Calculated properties

When Na2Li2CaP2 (R-3m) is calculated with r²SCAN+D3(BJ)-ATM, the computed E_g^dir is 1.978 eV.
We ran PET-OMAD-S (machine-learned potential) on tetragonal Ti2IrRhSb2 (titanium iridium rhodium antimonide) (No. 115) and found that its cell volume per atom is 18.8 A^3/atom.